{"compound": "ordered Hf0.5Ti0.5C", "space_group": "#166", "method": "r2SCAN+rVV10", "density of states within about 0.4 eV of the Fermi energy [states/eV per atom]": 0.138}